- the reaction CH3N(C)CH2CCH2* + O* → CH3N(C)CH2CCH* + OH* on Ni(111): RPBE//rev-vdW-DF2 activation barrier with respect to the separately adsorbed reactants 0.93 eV
- one Sn atom on suspended single-layer 1H-TaS2 containing one Ta vacancy, at its energetically most favourable site: rev-vdW-DF2 absolute out-of-plane displacement from the sheet mid-plane 0.01 Å, Bader charge of Sn 1.32 e, Hirshfeld moment on Sn 0.00 μB, M_tot 0 μB, distance of closest approach between Sn and S atoms 2.60 Å, distance of closest approach between Sn and Ta atoms 3.43 Å
- graphite(0001) slab, one impact of a neutral 36 eV Ar atom, incident along the normal, on a line that passes 0.08 Å from C at the top and 1.36 Å from C at the top, slab at 0 K: r2SCAN molecular dynamics (remark: not checked against measurements; one trajectory, not a mean) E_kin(reflected Ar) 9.24 eV, ratio of outgoing to incoming kinetic energy for scattered argon 25.7 %, exit angle of the scattered Ar from the surface normal 1 degrees, scattering angle of reflected Ar relative to the incident direction 179 degrees
- H atom transfer from adsorbed CH3C(CH)CH2 to the Si-terminated Mo3Si(110) surface, leaving CH3C(CH)CH*: harmonic transition-state theory on rev-vdW-DF2 (remark: this method missed its lab check on barriers) log10 kf(200 °C) in s⁻¹ 8.9, log10 kf(300 °C) in s⁻¹ 9.7, log10 kf(400 °C) in s⁻¹ 10.4, log10 of the reverse rate constant in s⁻¹ at 300 °C, per site at unit coverages 8.6
- Mo (Im-3m), free-standing 1.1 nm thick (100) film, 7 atomic layers, with 10.1 H atoms/nm² adsorbed in an ordered layer on the top face: RPBE on rescaled r2SCAN geometries Fermi-level DOS normalized per conductor atom 0.911 states/(eV atom)
- amorphous SiO2 with 4.1 OH/nm², band of the Si-O stretch of OH bonded to Hf and Si (mixed with the motion of the slab's own bonds; one mode per cell) at the reacting site before the step O-H* + (O)2HfCl2* → (O)3HfCl* + HCl (earlier: HfCl4 binds at O-H and loses Cl as HCl, then the grafted group loses Cl as HCl to another O-H), supercell cross-section 1.5 nm²: r2SCAN+rVV10 (remark: not checked against measurements; one small patch, and a learned potential made the glass) infrared intensity I⊥ (per cell, field perpendicular to the surface plane) 41 km/mol
- Ir(111) with 1.0×10¹⁴ cm⁻² O adsorbed on the terrace, etch step *IrO2 + *O → IrO3(g) (the Ir is an adatom, and takes O from the terrace), 1.02 nm^2 surface supercell: rev-vdW-DF2//r2SCAN+rVV10 (remark: not checked against measurements) reaction energy excluding product desorption 0.92 eV
- aluminum nitride (AlN), Zn interstitial (Zn_i), under the most favourable growth conditions for the dopant, Δμ_Zn = 0 eV relative to the elemental phase: r2SCAN with HSE06 band edges (remark: a lower state may be missing; not checked against measurements) formation energy E_f of the defect with charge +2 for a Fermi level at the top of the valence band 0.59 eV, formation energy E_f of the defect with charge +1 for a Fermi level at the top of the valence band 4.68 eV, formation energy E_f of the defect with charge 0 for a Fermi level at the top of the valence band 8.54 eV, formation energy E_f of the defect with charge -1 for a Fermi level at the top of the valence band 14.21 eV, formation energy E_f of the defect with charge -2 for a Fermi level at the top of the valence band 20.65 eV, formation energy E_f of the defect with charge -3 for a Fermi level at the top of the valence band 26.12 eV
- amorphous In-Ga-Zn oxide (In:Ga:Zn = 4:1:1), Zn atom (bonded to 4 O; 3.24 Å from the defect) at an O vacancy holding two H (charge +2; as one H on metal and a hydroxyl; the missing O was bonded to 2 In, 1 Ga and 1 Zn; nearest metals In at 1.6 Å, Ga at 2.4 Å, In at 2.5 Å, Zn at 2.8 Å and In at 3.7 Å): r2SCAN meta-GGA (remark: not checked against measurements; a learned potential made the glass; without the cell's charged background, about 0.2 eV higher per unit of positive charge; with the core hole its sign may differ) initial-state Zn 1s binding energy relative to the average for zinc in the defect-free film 0.09 eV, initial-state contribution to the Zn 1s binding energy shift, referenced to the same atom with no defect present 0.10 eV
- clean Si(111)-2×2 with adatoms, reaction SiH3Cl(g) → SiH2Cl* + H* (dissociative adsorption; SiH2Cl goes to the Si rest atom and H to the Si adatom) at an adatom and the nearest rest atom (bare Si and bare Si), slab area 1.54 nm² per cell: transition-state theory on r2SCAN+rVV10 (remark: this method missed its lab check on barriers) log10 of the reaction rate per free site (s⁻¹) from the gas phase at 1 Torr and 400 °C 0.4, log10 of the reaction rate per free site (s⁻¹) from the gas phase at 1 Torr and 600 °C 0.8, log10 of the reaction rate per free site (s⁻¹) from the gas phase at 1 Torr and 800 °C 1.1, log10 of the reaction rate per free site (s⁻¹) from the gas phase at 1 Torr and 1000 °C 1.3, log10(kf/s⁻¹) at 400 °C starting from the adsorbed pre-reaction complex 7.6, log10(kf/s⁻¹) at 600 °C starting from the adsorbed pre-reaction complex 8.4
- low-density non-crystalline InGaZnO4 (mass density 5.53 g/cm³), O atom (bonded to 2 In, 1 Ga and 2 Zn; to 1 In, 1 Ga and 2 Zn without the defect; 2.54 Å from the defect) at an O vacancy holding one H (charge +1; as H on metal; the missing O was bonded to 3 In and 1 Ga; nearest metals Ga at 1.9 Å, In at 2.3 Å, In at 2.4 Å, In at 2.5 Å and In at 3.0 Å): r2SCAN meta-GGA (remark: not checked against measurements; a learned potential made the glass; without the cell's charged background, about 0.2 eV higher per unit of positive charge; with the core hole its sign may differ) initial-state O 1s binding energy relative to the average for oxygen in the defect-free film -0.15 eV, initial-state contribution to the O 1s binding energy shift, referenced to the same atom with no defect present 0.07 eV
- Mo(O)H⁻ + O dissociation channel of electron attachment to an isolated MoO2H molecule: CCSD(T)//ωB97X-D3(BJ) (remark: not checked against measurements; some of this molecule's thresholds have a large triples correction; a ground state's spin is unsure) thermodynamic threshold (T = 0 K) 5.38 eV
- Si2N2O (amorphous), reaction Si-N + NH3 → Si-NH2 + H-N of one molecule with one Si-N bond, single representative site, d(Si–N) = 1.69 Å, attacked Si coordination: 1 O + 3 N, leaving N coordination: 3 Si, ∠Si–N–Si = 90° and 156° to the breaking bond: r2SCAN+rVV10 (remark: a learned potential made the glass) ZPE(pre-reaction complex) − ZPE(free molecule) − ZPE(empty glass) 0.16 eV
- gas-phase reaction RuH2(CO)4 → Ru(CO)4 + H2: ωB97M(2)//PBE0-D3(BJ) (remark: not checked against measurements) ΔH(298 K) of reaction 111.6 kJ mol⁻¹
- dissociative (e,2e) reaction of gas-phase SeCl(NCO) leading to neutral Se(NCO) and the Cl⁺ ion: ωB97M-V//ωB97X-D3(BJ) (remark: not checked against measurements) thermodynamic threshold (T = 0 K) 15.46 eV
- alpha-Al2O3 (R-3c), Si on Al's site next to a vacancy of Al, charge 0, spin 1, about C1 symmetry, nucleus: O with 4 Al at 1.85 to 2.08 Å, 2.3 Å from the atom with the most spin, mean of 2 alike: HSE06 hybrid DFT p contribution to the site's PAW-sphere spin magnetisation 0.116 electrons